Simulation summary

Within PBEsol ΔSCF on r2SCAN+rVV10 geometries, a Si atom (in Cl2HSi; bonded to H and 2 Cl, and to O of the surface) of reacted SiHCl3 (split into Cl2HSi (on Ga and O) and Cl (on Ga)) on clean β-Ga$_2$O$_3$(010) slab (adsorbed at a surface density of 0.73 × 10¹⁴ per cm²) (remark: not checked against measurements; the surface is metastable, as it has a lower form; other products may be lower) is found to have a core-level Si 2p3/2 binding-energy shift (relative to Si bonded to H and 3 Cl in gaseous SiHCl3) of -0.48 eV.
Within RPBE//rev-vdW-DF2, adsorbed H$_2$ reacting with adsorbed Cl to give adsorbed HCl plus adsorbed H on the Al/Co-terminated (110) surface of CoAl precovered with 7.7 Cl per nm² (lateral cell area: 0.91 nm²) (remark: DFT didn't follow the whole path) is found to have a reverse activation barrier from the separately adsorbed products of 0.93 eV.
the reaction Hf(NH3)F4* → Hf(NH2)F4* + H* on Hf/N-terminated HfN(100) was studied in harmonic transition-state theory on r2SCAN+rVV10//rev-vdW-DF2 (remark: the same calculation in rev-vdW-DF2 missed its lab check on barriers), where its log10 of the forward rate constant in s⁻¹ (200 °C) equals 1.9, its log10 of the forward rate constant in s⁻¹ (300 °C) equals 3.6, its log10 of the forward rate constant in s⁻¹ (400 °C) equals 4.8 and its log10 of the backward rate constant in s⁻¹ (300 °C, per site at unit coverages) equals -11.5.
Within DFT-LDA, a SrTiO$_3$-based perovskite alloy with 2 Nd on the Sr sublattice and 2 Al on the Ti sublattice per 8 formula units (one quasi-random cell, stress-free, space group Amm2, pseudocubic axes a ≤ b ≤ c) (remark: the same calculation in PBEsol on the r2SCAN+rVV10 structure missed its lab check) is found to have an optical permittivity along a of 5.77, an optical permittivity along b of 5.73 and an optical permittivity along c of 5.73.
Within LAK on r2SCAN geometries, an O atom (bonded to 2 In and 2 Ga at 1.89 to 2.57 Å) in a-InGaO (In:Ga = 1:5) (defect-free quenched configuration #7) (remark: such values missed their lab check; a learned potential made the glass) is found to have a quadrupole coupling C_Q of ¹⁷O of -4.80 MHz.
Within r2SCAN+rVV10//rev-vdW-DF2, the reaction Co(tmeda)Cl2* → Co(CH3N(CH3)CH2CHN(CH3)CH3)Cl2* + H* on Co/Si-terminated CoSi2(110) (tmeda: tetramethylethylenediamine) (remark: this method puts whole depositions too far uphill) is found to have a reaction energy (each species adsorbed separately) of -0.13 eV.
Within optB86b-vdW on r2SCAN geometries, gold diffusion by exchange with a vacancy in rhenium (P6$_3$/mmc, no. 194) (on the Re sublattice, in a pair with one Re vacancy) (remark: the same calculation in r2SCAN missed its lab check on differences between solutes) is found to have an activation energy of diffusion with equilibrium vacancies of 4.92 eV and an activation energy of diffusion at a fixed vacancy concentration of 1.59 eV.
a single Mg adatom on bare Ge(100), with buckled dimers (p(2×2)) (unreacted with the surface) was studied in GGA-PBEsol (remark: the same calculation in r2SCAN+rVV10 missed its lab check), where its binding energy against the free atom (positive if bound) equals 1.78 eV.
Within HSE06 ΔSCF on r2SCAN+rVV10 geometries, a C atom (in C8H24N4Ta; bonded to 3 H and N; one of 8 alike) of the adsorbed product of the step Ta(NMe2)5 → Ta(NMe2)4* + NMe2* on pristine (-111) facet of m-HfO$_2$ (adsorbed at a surface density of 0.76 × 10¹⁴ per cm²) (remark: its lab check passed, but had no case like this; the product may have lower forms) is found to have a core-level C 1s binding energy (from the vacuum level of the adsorbate-free surface, calibrated to one measured line) of 290.96 eV.
Within PBE0-D3(BJ)/SMD//B3LYP-D4, Hf–O bond cleavage of the Hf(OH)$_3$–OAl(OH)$_2$(H$_2$O) cluster (a doped/mixed HfO$_2$ model) by H$_2$O$_2$ in water, O–O bond retained (microsolvated by 3 extra waters, 1 mol/L etchant, metal binds the entering ligand first) (remark: this method missed its lab check; includes the metal's uptake of water; the metal may hold too few waters; forms with a further bridge, which can be much lower, were left out) is found to have a Gibbs energy of the product complex relative to the separated reactants (25 °C) of -66.9 kJ/mol.
Within HSE, the sodium–gold complex (Na$_{\mathrm{i}}$–Au$_{\mathrm{Si}}$) in c-elemental silicon (charge +1, spin 1/2, about Cs symmetry, nucleus: Si with 3 Si at 2.33 to 2.36 Å and 1 Au at 2.42 Å, with the most spin, mean of 2 alike) (remark: the ground state is unsure; the isotropic part lacks core polarization) is found to have an isotropic ²⁹Si hyperfine coupling a of -57.7 MHz and an axial ²⁹Si hyperfine coupling b (A∥ = a + 2b) of -23.6 MHz.
a 3C-SiC crystal (F-43m) with 1.5×10²¹ oxygen atoms per cubic centimeter incorporated on 3.12% of its silicon sites (neutral dopant superlattice, r2SCAN cell parameters of the undoped host, mm2 (C$_{2v}$) symmetry at the dopant, SOC excluded) was studied in TASK on r2SCAN geometries (remark: not checked against measurements), where its shift of the valence band edge on doping (aligned at the host's cores) equals 0.016 eV, its spectral weight kept by the valence band edge equals 87 %, its share of the valence band edge on O equals 4.9 %, its spin splitting of the valence band edge (minority minus majority) equals 0.063 eV, its shift of the conduction band edge on doping (aligned at the host's cores) equals 0.209 eV and its spectral weight kept by the conduction band edge equals 89 %.
Within optB88-vdW on rev-vdW-DF2 geometries, an ordered monolayer of the phosphonic acid C18H39O3P (R-PO(OH)2 → RPO3H* + H*, R = octadecyl, H* on a surface anion) on (001) face of bare monoclinic ZrO$_2$ (molecular coverage 2.48 nm⁻², 2 per periodic cell) (remark: not checked against measurements; the surface may rebuild to a lower form; protons moved, so the layer isn't quite the equation's product; includes a rearrangement of the surface) is found to have a reaction energy per molecule (from the uncoated surface and the gas, negative if favourable) of -5.61 eV.
B on Si's site next to interstitial Li in alpha-quartz SiO2 (P3221) (charge -1, spin 1/2, about C1 symmetry, nucleus: Si with 4 O at 1.66 to 1.75 Å and 1 Li at 2.60 Å, with the most spin) was studied in DD-PBE0 on HSE06 geometries (remark: this charge is never the stable one; the isotropic part lacks core polarization), where its isotropic ²⁹Si hyperfine coupling a equals -748 MHz and its axial ²⁹Si hyperfine coupling b (A∥ = a + 2b) equals -36.5 MHz.
Within ωB97M-V//ωB97X-D3(BJ), the gas-phase protolysis Pt(CH3)I(CO)2 + HI → PtI2(CO)2 + CH4 (remark: this method missed its lab check on activation energies) is found to have an activation enthalpy at 298 K (from separated reactants, singlet path) of 94.4 kJ/mol.
the reaction HI* → H* + I* on Mo(110) precovered with 2.3 (Cp) per nm² (lateral cell area: 1.75 nm²) was studied in r2SCAN+rVV10//rev-vdW-DF2 (remark: the same calculation in rev-vdW-DF2 missed its lab check on clean surfaces' barriers; the clean surface was searched harder than the layer; the saddle is mainly another motion than the bond's breaking; the clean surface's cell may differ in width; the clean surface's value is doubtful), where its energy of the transition state less that on the clean surface, both relative to the gas equals 0.07 eV.
an extra Ni atom in amorphous SiBCN with 8% H (charge 0, mean over cells' lowest sites) was studied in HSE06 on r2SCAN geometries (remark: not checked against measurements; the glass is a bond-switching model; the guest binds to a flaw of the glass in some cells; the glass settled further in some cells), where its solution energy (against a free Ni atom) equals -3.35 eV.
Within rev-vdW-DF2, Ru(acac)3 adsorbed on Al-terminated RuAl(100) precovered with 22.3 Ru per nm² (1.61 nm² cell, acac: acetylacetonate) (remark: this method missed its lab check on clean surfaces; the search may have missed a lower arrangement of the layer) is found to have an adsorption energy (negative if bound) of -7.29 eV.
An O atom (bonded to 3 In and 1 Ga; 3.87 Å from the defect) at interstitial H (charge +1; as a hydroxyl; nearest metals In at 2.5 Å, Zn at 2.5 Å, Zn at 2.5 Å, Ga at 2.8 Å and Zn at 3.1 Å) in amorphous InGaZnO$_4$ was studied in r²SCAN (remark: such values missed their lab check; a learned potential made the glass), where its quadrupole coupling C_Q of ¹⁷O equals 1.86 MHz and its field-gradient asymmetry η equals 0.72.
An In atom (bonded to 5 O at 2.07 to 2.28 Å) (the higher in coupling of 2 such) in a-InZnO (In:Zn = 5:1) (defect-free quenched configuration #6) was studied in LAK on r2SCAN geometries (remark: such values missed their lab check, which had only other elements; a learned potential made the glass), where its quadrupole coupling C_Q of ¹¹⁵In equals -124 MHz.
Within GGA-PBEsol, randomly placed Zr atoms on W sites in W (Im-3m) (12.0 per 100 lattice sites) is found to have a density of states at the Fermi level of 0.41 states/(eV atom).
Within ωB97M-V/SMD//B3LYP-D4, the Ge–H bond-breaking reaction of Ge(GeH$_3$)(SiH$_3$)$_2$–H, a cluster model for SiGe, with HF$_2$⁻(aq) (3 more waters included explicitly, 1 mol dm⁻³ etchant, proceeds directly with no adduct) (remark: this method missed its lab check; the change with temperature is unreliable; ωB97M-V's barriers for Ge and SiGe are far above those from measured etch rates) is found to have a Gibbs energy barrier at 80 °C (largest rise from the reactants or any minimum reached first) of 146.7 kJ/mol and a log10 of the Eyring rate per bond in s⁻¹ (80 °C, 1 mol/L of etchant) of -8.8.
An O atom (bonded to 2 In and 1 Zn; 2.78 Å from the defect) at an O vacancy holding two H (charge 0; as one H on metal and a hydroxyl; the missing O was bonded to 2 In and 1 Ga; nearest metals Ga at 1.9 Å, In at 2.3 Å, In at 2.5 Å, Zn at 3.2 Å and Zn at 3.8 Å) in amorphous phase of In-Ga-Zn-O with 5:1:6 cation stoichiometry was studied in r²SCAN (remark: not checked against measurements; a learned potential made the glass; it may ionize in a larger cell; with the core hole its sign may differ), where its initial-state O 1s binding-energy shift (relative to its element's mean in the defect-free film) equals 0.66 eV and its initial-state O 1s binding-energy shift (relative to the same atom without the defect) equals 0.24 eV.
the reaction AlF2I* → AlF2* + I* on Al-terminated D023-ZrAl3(110) was studied in r2SCAN+rVV10//rev-vdW-DF2 (remark: this method puts whole depositions too far uphill), where its reaction energy (each species adsorbed separately) equals 0.06 eV.